Simulation summary

1. InBiBa2Se5 (Cmc21, #36): HSE calculated Eg (direct) 2.09 eV, calculated band gap in the presence of spin-orbit coupling 1.64 eV, calculated smallest direct gap including spin–orbit coupling (SOC) 1.91 eV [lab value: band gap = 1.4 eV]
2. TlKS (P21/m, #11): r2SCAN+rVV10 calculated Eg (direct) 2.05 eV, calculated band gap in the presence of spin-orbit coupling 1.72 eV